Calculated properties

At the PBEsol on r2SCAN+rVV10 geometries level, a free-standing (100) film of 4 cation layers cut from polar orthorhombic (Pca21) Hf0.5Zr0.5O2 (polar axis c, Hf and Zr in alternate planes, bare) (remark: not checked against measurements; it may have no barrier to the lower form; only metastable) shows a surface formation energy (mean of both faces) of 1.51 J m-2, an energy difference E − E_m (m: bulk monoclinic P21/c phase) of 655.1 meV per cation and a vacuum level difference between the polar faces (positive minus negative) of -0.05 eV.